{"formula": "low-cristobalite SiO2(101) (single-silanol coverage: 4.9 nm⁻²)", "case": "band of the antisymmetric Mo-Cl stretch of Cl bonded to Mo (the lower in wavenumber of 2 such; one mode per cell) at the reacting site before the step O-MoCl4* + H2O + H2O → O-MoCl3(OH)* + HCl + H2O (earlier: MoCl5 binds at O-H and loses Cl as HCl), 1.6 nm² surface cell", "xc": "r2SCAN+rVV10", "average length of the stretching bonds [Å]": 2.293, "Cartesian interatomic force constant along the bond [eV/Å²]": 11.0}
{"formula": "adsorbate-free Si(001)-(2x1)", "case": "band of the Ge-H stretch of GeH bonded to three Si (one mode per cell) at the reacting site after the step AsH3(g) → AsH2* + H* (at neighbouring atoms of two dimers in one row (bare Ge and bare Ge)), 2.4 nm² surface cell", "xc": "rev-vdW-DF2", "remark": "the product may have lower forms", "average length of the stretching bonds [Å]": 1.549}
{"formula": "β-Si3N4(0001) with surface densities of 6.0 nm⁻² for NH2 and 6.0 nm⁻² for NH", "case": "band of the antisymmetric N-H stretch of weakly hydrogen-bonded NH2 bonded to Si (7 modes per cell) at the reacting site before the step N-H* + MoF6 → N-MoF5* + HF, 1.5 nm² surface cell", "xc": "r2SCAN+rVV10", "average length of the stretching bonds [Å]": 1.011, "Cartesian interatomic force constant along the bond [eV/Å²]": 41.8, "H-bond length d(H···N) [Å]": 2.24}